Calculated properties

crystal, space group, system, theory, remark, result
MgHfRe2Fe2, Pm, -, r²SCAN, -, D(E) averaged from about 0.4 eV below to about 0.4 eV above E_F 0.692 states/eV per atom; spin polarization near the Fermi level 8.41 %; maximum local spin moment 2.218 μB
NiRuGe₂, P4/mmm, -, GGA-PBEsol, -, C13 156.6 GPa; C33 263.4 GPa; C44 39.41 GPa; Hill-averaged Poisson ratio 0.388; longitudinal wave velocity of the polycrystalline aggregate 5.125 km/s; shear sound speed (polycrystalline) 2.189 km/s
Mo₂Ti₃Hf₃N₄, C2, -, PET-OMAD-S (machine-learned potential), -, atomic volume 13.3 Å³ per atom
Tc₂ThSi₂, I4/mmm, "neutral Si on the Tc site, under +1.6% of biaxial strain in the (001) plane (on the ordered crystal's own axes), 25-atom cell, from the pure elements", MACE-MPA-0 (machine-learned potential), -, defect formation enthalpy ΔH_f 0.65 eV
MoO₂, -, "(100)-oriented film, about 9 Å thick, with S for the outermost O", PW91, -, calculated band gap 0.00 eV
CdZn2In2O6, R3m, "Al substituting for Zn (site 1 of 2), 1 in 8", GGA-PBE, -, energy of substitution -3.74 eV
(100) matlockite-type SrFBr surface, -, 8.4 Å film, GGA-PBEsol, -, calculated smallest direct gap 4.368 eV
(010) Hg₂CdMg₂S₂Te₃ surface, Cm, 6.5 Å film, GGA-PBE, -, CBM depth below vacuum 3.74 eV
LaIrGe3, I4mm, -, GGA-PBE, -, atomic volume 20.4 Å³ per atom
ZrHfSeSO₄, -, two-dimensional structure, GGA-PBE, -, formation energy -2.19 eV per atom
(112̄0) SnGe₄STe₄ surface, R3m, 8.4 Å film, GGA-PBE, -, avg. NN distance r_NN 2.723 Å; height difference between the highest and lowest nuclei in the film 6.600 Å; shortest nearest-neighbor distance 2.474 Å
spinel CdCr2O4, Fd-3m, "In substituting for Cd, 1 in 4", GGA-PBEsol, "doubtful: the moment doesn't fit the electron count, so bands are partly filled on this k-mesh", net spin magnetization integrated over the cell 24.12 μB; maximum local spin moment 2.862 μB